DFT results

Bi2PoSe2 in R3m, sheet, 1 layer / TASK / effective mass of electrons: 0.12 m_0
cubic Zr$_{4}$Rh$_{4}$Sb$_{3}$As in P$\bar{4}$3m / PBEsol (remark: doubtful: two programs disagree under PBEsol) / effective mass of electrons: 1.29 m_0
CaMgV4O10 in Amm2 / HSE06 / effective mass of electrons: 2.68 m_0
tetragonal Sc$_{2}$Ag$_{2}$Cr$_{3}$WO$_{16}$ in P$\bar{4}$m2 / PBEsol / effective mass of electrons: 1.47 m_0
BaSr2Te3 in C2/c / PBEsol (remark: doubtful) / effective mass of electrons: 0.35 m_0
orthorhombic aluminum chloride oxide (AlOCl) in Pca2$_{1}$, two-dimensional (2D) nanosheet, 2 layers / r2SCAN+rVV10 / effective mass of electrons: 0.48 m_0
orthorhombic LaHCl$_{2}$ in Cmcm / PBEsol+D3(BJ) / effective mass of electrons: 1.86 m_0
trigonal YAgS$_{2}$ in P3m1 / HSE06 / effective mass of electrons: 0.91 m_0
orthorhombic Al$_{3}$PAs$_{2}$ in Cmc2$_{1}$ / r²SCAN (remark: doubtful) / effective mass of electrons: 0.31 m_0
tetragonal CaMgGe in P4/nmm / r²SCAN (remark: doubtful) / effective mass of electrons: 0.27 m_0
orthorhombic ScInGaAl$_{2}$N$_{5}$ in C222$_{1}$ / MS0 / effective mass of electrons: 0.31 m_0
orthorhombic NaCu$_{3}$ZrTe$_{2}$S$_{2}$ in Cmm2 / PBEsol / effective mass of electrons: 0.66 m_0
Te2SeSO8 in Cm / r²SCAN / effective mass of electrons: 0.57 m_0
monoclinic Ba$_{2}$Ca$_{7}$Se$_{3}$Te$_{6}$ in Cm / MS1 (remark: doubtful) / effective mass of electrons: 0.39 m_0
orthorhombic Ti$_{3}$Pt$_{2}$NiGe$_{3}$ in Imm2 / PBEsol (remark: doubtful) / effective mass of electrons: 1.46 m_0
orthorhombic NaSr$_{3}$Sb$_{2}$H in Immm / BEEF-vdW / effective mass of electrons: 0.73 m_0
NaLi3Mn2Br4Cl4 in Pm / r²SCAN (remark: doubtful) / effective mass of electrons: 1.86 m_0
Si8SeS3 in Cm / BEEF-vdW / effective mass of electrons: 0.33 m_0
monoclinic CsZnAs in C2/m / PBEsol (remark: doubtful) / effective mass of electrons: 0.20 m_0
monoclinic YGaI$_{4}$ in C2/m, two-dimensional (2D) nanosheet, 2 layers / LDA (remark: doubtful: the result may have an error that comes from the set-up or the analysis) / effective mass of electrons: 0.55 m_0
Cu4CoSnSiS7 in P1 / r²SCAN (remark: not the ground state) / effective mass of electrons: 1.69 m_0
triclinic SnAu$_{2}$F$_{8}$ in P$\bar{1}$, two-dimensional (2D) nanosheet, 1 layer / HISS (remark: doubtful) / effective mass of electrons: 2.59 m_0
KNaLiAu3P2 in R3m / r²SCAN / effective mass of electrons: 0.25 m_0
cubic KAg$_{3}$ZrS$_{4}$ in P$\bar{4}$3m / MS-PBEl / effective mass of electrons: 0.34 m_0